Computed values

bare monoclinic ZrO2(-111), etch step *Zr + *OH + HBr(g) → *Zr-Br + H2O(g) (HBr turning OH into H2O; once the site has reacted with 1 HBr), 1.33 nm² cell | r2SCAN+rVV10 | ΔZPE of activation from the adsorbed state 0.00 eV | zero-point energy correction to the transition-state energy, relative to the separated reactants 0.04 eV | ZPVE correction to the adsorption energy before reaction 0.04 eV | zero-point energy correction to the reaction energy, from separated reactants to separated products 0.07 eV
cubic C (Fd-3m, no. 227), Ti interstitial | r2SCAN with HSE06 band edges (remark: a lower state may be missing; not converged with the cell's size; less sure for a partly filled d or f shell; the host's gap may be too narrow) | (+1/0) level relative to the valence band maximum 1.17 eV | (+1/0) level's depth below the conduction band minimum 4.13 eV | (0/-1) level relative to the valence band maximum 3.97 eV | (0/-1) level's depth below the conduction band minimum 1.33 eV | (-1/-2) level relative to the valence band maximum 4.22 eV | (-1/-2) level's depth below the conduction band minimum 1.08 eV
non-crystalline Al2O3, one Ar atom, at the TS in the bottleneck ring (6 Al, 6 O) of one supercell, centered 0.88 Å from the nearest atom of the undistorted network, nearest contact 2.22 Å (Ar–Al) | r2SCAN+rVV10 (remark: a learned potential made the glass; bonds of the glass change; a lower path may be missing) | net charge on the Ar atom by Bader partitioning -0.06 e | greatest distance moved by any atom of the glass 1.66 Å | glass strain energy 3.81 eV
(3 NH2 + NH3)/GaN(0001) with one adsorbate atop every surface Ga, band of the wag of NH2 bonded to Ga (mixed with the torsion of NH3 bonded to Ga; torsion of NH2 bonded to Ga; the 3rd highest in wavenumber of 3 such; 2 modes per cell), 1.0 nm² per periodic cell | r2SCAN+rVV10 (remark: the slab has an unscreened polarization field) | share of the assigned vibration in the band 38 %
tetragonal TiAl3 (I4/mmm, no. 139), Zr at the Ti position, rich conditions defined by equilibrium with the elemental solids or by vacancy formation energies falling to zero, other intermetallic or compound phases disregarded | RPBE on r2SCAN geometries (remark: not checked against measurements) | dissolution energy of Zr from bulk Zr (Ti-rich) -0.12 eV | dissolution energy of Zr from bulk Zr (Al-rich) -1.68 eV
zinc blende GaN with Ca on 16.7% of the cation sites and Ti on 16.7% of the cation sites, stress-free, one quasi-random Ga32Ca8Ti8N48 cell | r2SCAN+rVV10 | cell volume normalised by the number of cation sites 24.75 Å3
amorphous In-Ga-Zn oxide (In:Ga:Zn = 4:1:1), O atom (bonded to 3 In and 1 Zn; 3.67 Å from the defect) at interstitial H (charge -1; as a hydroxyl; nearest metals In at 2.4 Å, Zn at 2.6 Å, In at 2.8 Å, In at 2.8 Å and In at 3.1 Å) | HSE06 on r2SCAN geometries (remark: such values missed their lab check; a learned potential made the glass; metals trap two of the electrons, and in HSE06 such forms are almost never as stable as charge +1; includes a lasting rearrangement of the glass) | ¹⁷O quadrupolar coupling constant C_Q 4.19 MHz
Y2O3(111) (bixbyite, Ia-3, fluorinated surface, 3.1 F/nm²), top Y atom (originally bonded to 3 O and 3 F) carrying 1 CH3 (the surface has 1 F fewer), 1.94 nm² slab cell | r2SCAN+rVV10 | atomic charge of Y from Bader analysis 2.22 e | net Bader charge of all ligands -0.75 e | displacement of the Y atom toward the vacuum 0.00 Å | shortest bond length between the Y atom and the surface 2.18 Å | number of unbroken bonds between the Y atom and the surface 5
pristine W(110), reaction Hf(NMe2)4 → Hf(NMe2)3* + NMe2* (Hf(NMe2)4 = tetrakis(dimethylamido)hafnium) at a full inhibitor layer of benzotriazole (bound by benzotriazole → C6H5N3*; 2.0 per nm²), A = 1.48 nm², P = 10 Pa | transition-state theory on optB88-vdW//r2SCAN+rVV10 (remark: not checked against measurements; with estimated vibrations) | lg(r_net / s⁻¹) per site, competing pathways excluded, T = 150 °C -16.3 | lg(r_net / s⁻¹) per site, competing pathways excluded, T = 250 °C -14.5 | lg(r_net / s⁻¹) per site, competing pathways excluded, T = 350 °C -13.3
bare Mo(110), surface Mo atom (bonded to 10 Mo, and to C and O of the adsorbate; level with the adsorbate-free surface's top heavy atom; one of 6 alike) beside the adsorbed product of the step Mo(CO)6 → Mo(CO)5* + CO*, coverage 0.89 per nm² | r2SCAN on r2SCAN+rVV10 geometries (remark: the product may have lower forms) | Mo Bader charge (ground state) 0.27 e | Mo Bader charge (core-hole state, incl. hole charge) -0.17 e | range of initial-state Mo 3d5/2 core-level shifts among like atoms (max − min) 0.30 eV
SiO2(101) (α-cristobalite, 4.9 single silanols/nm²), band of the rock of CH3 bonded to C (2 modes per cell) at the reacting site after the step O-H* + Ru(EtCp)(dmpd) → O-Ru(EtCp)* + Hdmpd (dmpd = 2,4-dimethylpentadienyl), 1.6 nm² per periodic cell | rev-vdW-DF2 (remark: such values missed their lab check in r2SCAN+rVV10; the product may have lower forms) | mean harmonic wavenumber weighted by IR intensity 1048 cm⁻¹
gas-phase protolysis Pt(MeCp)(CH3)3 + HN(CH3)2 → Pt(N(CH3)2)(MeCp)(CH3)2 + CH4 | PBE0-D3(BJ)//ωB97X-D3(BJ) (remark: the same calculation in ωB97M-V missed its lab check on transition metals' reaction enthalpies) | reaction enthalpy ΔHr (298 K) 21.3 kJ mol⁻¹
amorphous In2O3 (a-In2O3), O atom (bonded to 4 In at 2.08 to 2.27 Å), defect-free, melt-quenched sample 3 | r2SCAN with semicore states (remark: such values missed their lab check; a learned potential made the glass) | ¹⁷O quadrupolar coupling constant C_Q -2.14 MHz
interstitial chlorine in low-density amorphous InGaZnO4 (5.24 g/cm³), at a site where it rests at charge -1 as a chloride ion, with Cl bonded to In at 2.43 Å, Fermi level at the conduction band minimum, against ½Cl2 | DFT (r2SCAN) (remark: a learned potential made the glass; not checked against measurements; one site in one model) | formation energy in charge state -1 -1.01 eV
N on O's site in amorphous In-Ga-Zn oxide (In:Ga:Zn = 1:1:4), at an O site originally bonded to Ga at 1.84 Å, Ga at 1.88 Å, Zn at 2.02 Å, Zn at 2.25 Å, Fermi level at the conduction band minimum, against ½N2 and ½O2 | HISS (remark: a learned potential made the glass; not checked against measurements, and a related check on crystals missed; one site in one model) | formation energy in charge state +1 5.54 eV
cubic TiBr4 (Pa-3, no. 205) | optB88-vdW//rev-vdW-DF2 (remark: not checked against measurements) | heat of formation at 298 K from solid titanium and Br2 gas at 1 bar, with harmonic phonons -1.511 eV per atom
bare Rh(111), Cl atom (bonded to Ta, and to Rh of the surface; one of 2 alike) of intact adsorbed TaCl5, coverage 1.01 per nm² | PBEsol ΔSCF on r2SCAN+rVV10 geometries (remark: its lab check passed, but had no case like this) | Cl 2p3/2 core-level binding energy relative to EF (calibrated against one experimental peak) 198.82 eV
an adatom of Bi on free-standing monolayer 2H-WS2 | hybrid DFT (HSE06) (remark: such values missed their lab check) | (+1/0) level relative to the valence band maximum 0.56 eV | (+1/0) level's depth below the conduction band minimum 1.80 eV | position of the +1/0 defect transition level relative to E_vac -5.56 eV
cyclo[CH2CHCHCHCHCH] adsorbed on Si-terminated Mo3Si(110) | optB88-vdW//rev-vdW-DF2 (remark: the same calculation in rev-vdW-DF2 missed its lab check) | E_f (vs. CH4(g), H2(g)) 5.39 eV
Si(100)-(2×1), with one H on each dimer atom, band of the bend of SiH bonded to three Si (2 modes per cell) at the reacting site before the step Si-H* + BCl3 → Si-BCl2* + HCl, 1.2 nm² cell | r2SCAN+rVV10 | lower end of the band's harmonic frequency range 613 cm⁻¹ | highest harmonic normal-mode frequency within the band 621 cm⁻¹
4H-SiC, N interstitial paired with a N interstitial, 4H polytype, charge 0, C1 symmetry, atom: the defect's N with the longer distance to its nearest C, with 2 C and 1 Si as neighbours | DFT (r2SCAN) | largest eigenvalue of the on-site force-constant matrix (all other atoms held fixed) 62.5 eV/Å² | self-force constant along the middle principal axis with the rest of the lattice frozen 30.6 eV/Å² | smallest eigenvalue of the on-site force-constant matrix with all other atoms held fixed 6.29 eV/Å²
tetragonal Zn2SnO4 (P4_122, no. 91), C at the Zn position, lattice site of multiplicity 4 and Wyckoff letter a, bonded to 6 O, bond lengths averaging 2.13 Å | DD-RSH-CAM (remark: a lower state may be missing; a further charge may be stable) | highest stable defect charge state 2 e | lowest thermodynamically stable charge state 0.00 e
N dopant at the O site of amorphous In-Zn-O with cation ratio In:Zn = 2:1, on a fourfold-coordinated O site with Zn (1.96, 2.04 Å) and In (2.13, 2.20 Å) neighbors in the defect-free host | hybrid DFT (HSE06) (remark: a learned potential made the glass; not checked against measurements, and a related check on crystals missed; one site in one model) | (+1/-1) level relative to the valence band maximum 1.37 eV
O vacancy occupied by two H in amorphous Ga2O3, site-averaged, EF at the CBM, relative to ½O2 and ½H2 | DFT (r2SCAN) (remark: a learned potential made the glass; not checked against measurements) | formation energy in charge state +2 4.49 eV | formation energy in charge state 0 4.54 eV
monoclinic (P21/c) HfO2 with Ce on 3.12% of the cation sites, stress-free, one quasi-random Hf31CeO64 cell | hybrid DFT (HSE06) (remark: not checked against measurements) | theoretical E_gap (counting any defect levels) 4.2 eV
reaction of [Ti(OH)4(H2O)2] with HF in water to give [TiF(OH)3(H2O)2] and H2O | ωB97M-V/SMD//B3LYP-D4 with 12 explicit outer waters (remark: not checked against measurements, and ωB97M-V/SMD's mean absolute error on binding constants is 1.8 log units) | base-10 logarithm of the equilibrium constant at 25 °C 7.6 | standard Gibbs free energy of reaction at 25 °C -43.3 kJ mol⁻¹
a 6-atom W cluster on bare β-Mo2N(001), lowest form found, unreacted with the surface | r2SCAN+rVV10 (remark: this method missed its lab check; rests on an intact structure that is metastable against reacting with the surface; the slab's magnetism may be an artefact) | Eb/n relative to isolated adatoms (positive = attractive) 1.13 eV | ΔE for detaching one adatom to infinite separation on the surface 1.44 eV | E_f/atom, referenced to the bulk metal 1.90 eV | energy released per atom on forming the adsorbed cluster from free gas-phase atoms (positive if exothermic) 6.45 eV | energy to split into supported clusters of 4 and 2 atoms 2.23 eV | energy to split into supported clusters of 3 and 3 atoms 2.62 eV
beta-Si3N4 (P63/m), Mg on Si's site, net spin 2 μB at charge 0 and 1 μB at charge -1 | DD-r2SCAN + one-dimensional multiphonon theory with HSE06 coupling (remark: from an extrapolated curve; near or past the s-wave limit, so it only shows fast capture; such values missed their lab check badly, and real capture can be far faster) | direct multiphonon hole capture cross-section at 300 K, charge state -1 1.8e-12 cm²
gaseous HOCO⁺, singlet, cation of: hydroxyformyl radical | ωB97X-D3(BJ) | net charge on the OH group from Hirshfeld population analysis 0.38 e | C Hirshfeld charge 0.56 e | Hirshfeld charge of the O atom with no attached H 0.06 e
reaction Pt(CH3)2* → Pt(CH3)* + CH3* on Si-terminated PtSi(011) (axes b < a < c) | harmonic transition-state theory on r2SCAN+rVV10//rev-vdW-DF2 (remark: the same calculation in rev-vdW-DF2 missed its lab check on barriers; a pose with a barely broken bond is lower; the barrier may be too low, as DFT didn't follow the whole path; an earlier saddle may be higher) | base-10 logarithm of the forward reaction rate constant in s⁻¹ at 200 °C 13.0 | base-10 logarithm of the forward reaction rate constant in s⁻¹ at 300 °C 13.1 | base-10 logarithm of the forward reaction rate constant in s⁻¹ at 400 °C 13.1
calcium-doped Hf0.5Zr0.5O2 in the polar Pca2_1 phase, Ca on 3.12% of cation sites with compensating V_O on 1.56% of O sites, (111) epitaxial film, -1% biaxial strain, alloy modeled by one Zr16Hf15CaO63 SQS | r2SCAN+rVV10 | average Bader charge of Ca 1.58 e | average Bader charge of Hf 2.73 e | average Bader charge of Zr 2.69 e | average Bader charge of O -1.36 e
amorphous In-Ga-Zn oxide (In:Ga:Zn = 2:1:1), O atom (of a hydroxyl; neighbours Ga at 1.94 Å (which has 4 O), Zn at 2.19 Å (5 O), Zn at 2.31 Å (4 O); H at 0.973 Å; 0.97 Å from the defect) at interstitial H (charge +1; as a hydroxyl; nearest metals Zn at 2.4 Å, Ga at 2.5 Å, In at 2.7 Å, Zn at 2.8 Å and Ga at 3.1 Å) | DFT (r2SCAN) (remark: such values missed their lab check; a learned potential made the glass) | ¹⁷O quadrupolar coupling constant C_Q -5.94 MHz | asymmetry ηQ of the quadrupole coupling tensor 0.76